Task: estimate the r2SCAN+rVV10 result for a rocksalt (RS) AlN supercell with 18.8 substitutional Be atoms per 100 cation sites and 6.25 compensating vacancies per 100 N sites (relaxed lattice parameters and positions (zero stress), one Al₃₉Be₉N₄₅ SQS, no configurational averaging) (remark: this method missed its lab check).
Answer: ΔE relative to wurtzite 300.8 meV per formula unit

Q: What does LDA give for polar orthorhombic (Pca21) HfO₂ with Y on 6.25% of the cation sites and Ta on 6.25% of the cation sites (uniform cation-plane-crossing switching path through Pbcm (oxygen crosses), (001) film, ε_biax = +2%, one quasirandom Hf₂₈Y₂Ta₂O₆₄ cell) (remark: the same calculation in r2SCAN+rVV10 missed its lab check; real films switch at far lower fields)?
A: The intrinsic coercive field from the maximum slope of the switching path, forward is 16.7 MV/cm and the theoretical intrinsic coercivity from the steepest slope of the polarization-reversal path, backward is 17.0 MV/cm.

Task: estimate the r2SCAN+rVV10 result for a single adatom of Cu at a step of type A (square microfacet) on Zn(0001) (remark: the adatom is metastable, as it's lower once it enters or rearranges the surface).
Answer: total-energy difference, adatom at the base of the step minus adatom on the terrace -1.155 eV

Q: What does r2SCAN+rVV10 on r2SCAN geometries give for interstitial Ta in amorphous Al₂O₃ (ground-state site in each structural model, averaged over models) (remark: not checked against measurements; a learned potential made the glass)?
A: The (+3/+4) charge transition level above the VBM is 1.93 eV, the (+2/+3) charge transition level above the VBM is 2.63 eV, the (+1/+2) charge transition level above the VBM is 3.37 eV and the (0/+1) charge transition level above the VBM is 3.63 eV.

Task: estimate the transition-state theory with Eckart tunneling on CCSD(T)//ωB97X-D3(BJ) result for the reaction of GeCl₄ with CH₃SH to form GeCl₃SCH₃ and HCl in the gas phase (remark: the same calculation in ωB97M-V missed its lab check on rates; its basis overbinds saddles with such heavy atoms, so the barrier is probably too low).
Answer: log10 of the high-pressure-limit rate constant (cm³ molecule⁻¹ s⁻¹) at 100 °C -29.0, log10 of the high-pressure-limit rate constant (cm³ molecule⁻¹ s⁻¹) at 200 °C -25.8, log10 of the high-pressure-limit rate constant (cm³ molecule⁻¹ s⁻¹) at 300 °C -23.8 and log10 of the high-pressure-limit rate constant (cm³ molecule⁻¹ s⁻¹) at 400 °C -22.3

Task: estimate the ωB97M-V//ωB97X-D3(BJ) result for the formation of GaF₂ and SiCl₃F from GaF₃ and SiCl₃ via gas-phase abstraction.
Answer: Eckart tunneling correction factor for the highest transition state at 100 °C 1, Eckart tunneling correction factor for the highest transition state at 200 °C 1, Eckart tunneling correction factor for the highest transition state at 300 °C 1 and Eckart tunneling correction factor for the highest transition state at 400 °C 1

Q: What does rev-vdW-DF2//r2SCAN+rVV10 give for SiH₂Cl₂/monolayer MoSe₂, freestanding (associative (non-dissociative) adsorption at 0.66 nm⁻²) (remark: not checked against measurements)?
A: The adsorption energy E_ads (negative = exothermic) is -0.31 eV.

Task: estimate the HSE06-D3(BJ)//r2SCAN+rVV10 with a CCSD(T) cluster correction result for the etch step (*N)3Si(NH2) + HF(g) + HF(g) → (*N)3SiF + HF(g) + NH3(g) (HF replacing NH2, with a second HF as the proton's relay) on β-Si3N4(10-10) with 4.5 NH2 and 4.5 NH per nm² (1.32 nm² cell) (remark: not checked against measurements; a proton is already shared or passed in the adsorbed state).
Answer: simultaneous adsorption energy of both reactant molecules (below zero when bound) -1.61 eV

Task: estimate the r2SCAN+rVV10 result for the etch step (*Ge)(*GeH)Ge(OH)2 + H2O(g) + H2O(g) → (*Ge)Ge(OH)3 + *GeH2 + H2O(g) (H2O breaking the Ge-Ge chain bond, with a second H2O as the proton's relay; once the site has reacted with 1 H2O) on H-terminated Ge(110) (one H per surface Ge atom) (1.36 nm² surface cell).
Answer: E_coads(with ZPE) − E_coads(without ZPE) for both molecules before reaction 0.20 eV and zero-point vibrational energy (ZPVE) correction to the reaction energy, with reactants and products at infinite separation 0.00 eV

Task: estimate the HSE06 result for Ga vacancy (V_Ga) near the heterojunction of pseudomorphic Al₀.₂₅Ga₀.₇₅N with GaN(0001) (1.0 Å into Al₀.₂₅Ga₀.₇₅N from interface 2, the N-polarity (000-1) surface of GaN adjoining Al₀.₂₅Ga₀.₇₅N, 4 N first neighbours) (remark: one site in one model; the defect moves or rebonds away from this site; not converged with the cell's size; this method missed its lab check).
Answer: E(+3/0) − EV, with EV of Al₀.₂₅Ga₀.₇₅N 0.98 eV and (+3/0) charge transition level below the CBM of Al₀.₂₅Ga₀.₇₅N 2.73 eV

Task: estimate the r2SCAN ΔSCF on r2SCAN+rVV10 geometries result for a Si atom (bonded to C and 3 Cl) of intact adsorbed SiMeCl3 on bare Ru(0001) (coverage 0.99 per nm²) (remark: its lab check passed, but had no case like this; at best metastable, as a reacted form is lower).
Answer: Si 2p3/2 BE (vs. EF, one-point calibration to experiment) 102.90 eV

Q: What does HISS give for hydrogen interstitial (H_i) in amorphous In-Sn oxide with In:Sn = 1:1 (remark: a learned potential made the glass; not checked against measurements)?
A: The site-to-site standard deviation of the minimum single-hop proton migration barrier to another O, q = +1 is 0.41 eV.

Task: estimate the r2SCAN result for an In atom (neighbours O at 2.04, 2.04, 2.07 and 2.17 Å; nearest metal Ga at 3.10 Å; 4.2 Å from the defect) at an O vacancy holding one H (charge 0; as H on metal; the missing O was bonded to 1 In and 2 Ga; nearest metals Ga at 1.8 Å, In at 2.2 Å, Ga at 2.3 Å, Ga at 3.3 Å and Ga at 3.7 Å) in amorphous indium gallium oxide with an atomic In:Ga ratio of 1:2 (remark: a learned potential made the glass; this form is never the stable one in HSE06).
Answer: s-projected atomic spin population (PAW sphere) 0.002 electrons, p-orbital spin population in the atom's PAW sphere 0.001 electrons and net spin of d character in the atom's projector augmented-wave sphere 0.000 electrons

Task: estimate the rev-vdW-DF2 result for atomic Cu adsorbed on Al-terminated θ-CuAl2(001) precovered with 6.2 C2H5 per nm² (surface cell area 1.46 nm²) (remark: this method missed its lab check on clean surfaces; the surface itself rearranges; the layer rearranges into a lower form than its reference; an adsorbed atom has sunk below the surface).
Answer: formation energy against Cu(s) -0.07 eV and ΔΔE_ads vs. clean surface (positive = weaker binding) -0.47 eV

Q: What does ωB97M-V/SMD//B3LYP-D4 give for the Ge-Ge bond-breaking step in germanium etching by aqueous F⁻ (cluster model Ge(OH)F₂-GeH₃) (microsolvated by 3 extra waters, 1 mol/L etchant, associative route) (remark: this method missed its lab check)?
A: The ΔE_elec of the product complex vs. separated reactants is -75.5 kJ/mol.

Task: estimate the HSE06 result for interstitial Na near the interface of HfO2/SiO2 on Si(001) (model 2) (2.8 Å into the amorphous SiO2 from interface 3, the second interface of SiO2 with HfO2, bonded to 2 O at charge +1) (remark: one site in one model; shallow levels aren't counted).
Answer: q for all EF within the Si band gap 1 e

Task: estimate the r2SCAN result for a Zn atom (bonded to 3 O at 1.89 to 1.97 Å) in amorphous indium zinc oxide with an atomic In:Zn ratio of 1:5 (undefected host, quenched structure no. 6) (remark: such values missed their lab check; a learned potential made the glass).
Answer: electric quadrupole interaction constant C_Q(⁶⁷Zn) 44.6 MHz and EFG tensor asymmetry 0.52

Task: estimate the RPBE//rev-vdW-DF2 result for the reaction H2O* → OH* + H* on Al-terminated NiAl(100).
Answer: Ea from the adsorbed reactant 0.33 eV and TS energy vs. gas-phase reactant -0.19 eV

Task: estimate the r2SCAN result for scandium mononitride (space group #225) (shear plane (111), shear direction [11-2], remaining stresses zero) (remark: past the first instability in r2SCAN).
Answer: strain perpendicular to the slip plane at a shear strain of 52.5% 16.1 %

Q: What does r2SCAN+rVV10 give for an O vacancy near the polar 4H-SiC/SiO₂ interfaces (model 3) (0.7 Å into the amorphous SiO2 from interface 1, the Si face, (0001), of 4H-SiC against SiO2, total charge 0, reaction: among the atoms of Si-Si + H2, a step that breaks H-H and forms Si-H and Si-H) (remark: one path at one site in one model; not checked against measurements)?
A: The energy of the initial state with respect to the neutral site plus free H₂ is -0.11 eV and the energy change from the isolated neutral site and gaseous H₂ to the final state is -2.05 eV.

Task: estimate the PW6B95-D3(BJ)//ωB97X-D3(BJ) result for the reaction of InFI₂ with HI to form InI₃ and HF in the gas phase.
Answer: enthalpy of reaction at 298 K -83.1 kJ/mol

Q: What does PBEsol on r2SCAN geometries give for the Feᵢ defect in niobium diboride (space group #191) (remark: not checked against measurements; it pushes an atom of B off its site)?
A: The dissolution energy of Fe, referenced to bulk Fe is 4.96 eV.

Task: estimate the ωB97M(2) with measured sublimation enthalpies and rev-vdW-DF2's formation energy of the solid result for the reaction Sc(Me-amd)Cp2(g) + 1/2 Si2H6(g) → ScSi(s) + 5/2 CpH(g) + 3/2 HCN(g) + 11/4 H2(g) + 1/4 N2(g) (Me-amd: N,N'-dimethylacetamidinate) (remark: the same calculation in ωB97M-V missed its lab check).
Answer: enthalpy change of the reaction at 298 K 5.08 eV

Task: estimate the r2SCAN result for interstitial Ir in α-Al2O3 (space group R-3c) (in its lowest form at each charge) (remark: not checked against measurements).
Answer: relaxation volume at charge +1, Fermi level at the top of the valence band 20.7 Å3, charge-state +1 relaxation volume, Fermi level pinned to the conduction band edge 28.7 Å3, linear strain dependence of the formation energy under in-plane biaxial tension on (001), defect charge +1, Fermi level pinned at the valence band edge -367 meV/%, rate of change of the formation energy with uniaxial-stress tensile strain along [100], q = +1, Fermi energy at the valence band edge, lowest value over orientations -169 meV/% and strain coefficient of the formation energy (tension positive) for uniaxial loading along [100] with free lateral relaxation, most positive over orientations, charge +1, Fermi level at EV -107 meV/%

Q: What does binary-encounter-Bethe (BEB) theory on G0W0 levels//ωB97X-D3(BJ) give for gaseous BMe(PH3) (name: methyl(phosphine)boron) (remark: not checked against measurements; a ground state's spin is unsure)?
A: The electron-impact total ionization cross section (TICS) at 50 eV is 11.1 Å², the electron-impact total ionization cross section (TICS) at 70 eV is 11.2 Å², the electron-impact total ionization cross section (TICS) at 100 eV is 10.5 Å², the electron-impact total ionization cross section (TICS) at 200 eV is 7.80 Å², the electron-impact total ionization cross section (TICS) at 500 eV is 4.37 Å² and the electron-impact total ionization cross section (TICS) at 1000 eV is 2.60 Å².

Task: estimate the r2SCAN+rVV10 result for the etch reaction MnCl2(s) + 2 HI(g) → MnI2(g) + 2 HCl(g) of bulk MnCl₂ crystal (space group R-3m).
Answer: ΔE_rxn per atom removed (overall reaction) 2.06 eV

Task: estimate the r2SCAN ΔSCF on HSE06 geometries result for an N atom (bonded to 4 Si at 1.84 to 2.01 Å; 4.4 Å from the defect's centre; 5.3 Å into the amorphous Si3N4 from the other interface) at an N vacancy (charge +1; 6.2 Å into the amorphous Si3N4 from the interface) in a stack of SiO₂ on the Si₃N₄ substrate (remark: atoms' shifts narrowly missed their lab check; one small model of the interface).
Answer: ΔEB(N 1s) relative to the same atom in the defect-free system 1.69 eV

Task: estimate the LAK on r2SCAN geometries result for an O atom (neighbours In at 2.16 Å (which has 5 O), In at 2.21 Å (5 O), In at 2.32 Å (5 O), Zn at 2.48 Å (5 O); 1.65 Å from the defect) at an O vacancy (charge +2; the missing O was bonded to 3 In and 1 Zn; nearest metals In at 2.0 Å, Zn at 2.3 Å, In at 2.4 Å, In at 2.7 Å and In at 3.5 Å) in amorphous indium zinc oxide with an atomic In:Zn ratio of 1:3 (remark: such values missed their lab check; a learned potential made the glass; includes a lasting rearrangement of the glass).
Answer: electric quadrupole coupling constant C_Q of the O-17 nucleus -2.30 MHz and EFG tensor asymmetry 0.19

Q: What does ωB97M-V//r2SCAN+rVV10 give for the etch step *TiCl2 + *O + HF(g) + HF(g) → *TiCl2-F + *O-H + HF(g), where F is shared with Ti (HF splitting its H-F bond over TiCl2 and O, with a second HF as the proton's relay) on chlorinated rutile TiO2(110), with 2.6 terminal Cl and 2.6 bridging Cl per nm² (at a site where one Ti atom starts bonded to O at 1.83, O at 1.84, O at 1.96, O at 2.01, Cl at 2.47, Cl at 2.50 Å, 1.15 nm² cell) (remark: not checked against measurements; includes the strain of a crowded layer; other bonds change too; sensitive to the slab's thickness; the product isn't quite the equation's)?
A: The ΔE_rxn (separated reactants → separated products) is -0.57 eV, the final-state energy before desorption, relative to the separated reactants is -1.55 eV and the E_des of the gaseous product is 0.98 eV.

Q: What does PBE0-D3(BJ) on r2SCAN+rVV10 geometries give for the reaction Sn-O + NH3 → Sn-NH2 + H-O of one molecule with one Sn-O bond in amorphous phase of SnO₂ (single typical site: bond length 2.07 Å, Sn under attack with 5 O neighbors, departing O with 3 Sn neighbors and angles to the bond of 113° and 128°) (remark: barely checked against measurements; a learned potential made the glass; other bonds change too; probably about 0.2 eV too low, to judge by coupled cluster on molecules; the search is unsure in glasses with a metal; includes the molecule's move from another atom, where it may react more easily; the attacked bond doesn't fully break)?
A: The Ea (from the molecule's lowest state next to the bond) is 1.11 eV.

Q: What does PBEsol on HSE06 geometries give for the Pt_Hf defect in hafnium zirconate (space group #7) (polar orthorhombic phase, Hf and Zr in alternate (001) planes, charge +1, spin 1/2, about C1 symmetry, nucleus: Hf with 7 O at 2.01 to 2.43 Å, 2.43 Å from the atom with the most spin) (remark: hardly checked against measurements for such a metal; the isotropic part lacks core polarization)?
A: The ¹⁷⁷Hf isotropic hyperfine parameter a_iso is -4.34 MHz and the dipolar ¹⁷⁷Hf hyperfine coupling constant T (A∥ = a_iso + 2T) is -0.20 MHz.

Q: What does HSE06 give for the Be_Ga–Mn_Ga pair in wurtzite gallium(III) nitride (space group #186) (charge +1, spin 1, about Cs symmetry, nucleus: Ga with 4 N at 1.92 to 2.04 Å, 3.19 Å from the atom with the most spin, mean of 2 alike)?
A: The ⁶⁹Ga quadrupole coupling constant is 27.9 MHz, the asymmetry parameter of the electric-field-gradient (EFG) tensor is 0.46, the local spin population from Voronoi analysis is 0.009 electrons, the s-projected spin magnetization within the atom's PAW sphere is 0.003 electrons and the p-orbital spin population in the atom's PAW sphere is 0.007 electrons.